Q: What does r²SCAN with HSE06 band edges give for a native O interstitial (Oᵢ) in monoclinic ordered Hf₀.₅Zr₀.₅O₂ (P2₁)?
A: The N_unpaired (q = +2) is 0.00, the N_unpaired (q = +1) is 1, the N_unpaired (q = 0) is 0.00 and the N_unpaired (q = -2) is 0.00.

Task: estimate the r2SCAN meta-GGA result for the (100) surface of HfTaFe4 (F-43m) (ending in half a plane of Hf over 2 Fe).
Answer: outward relaxation of surface Hf atoms relative to the slab center -0.20 Å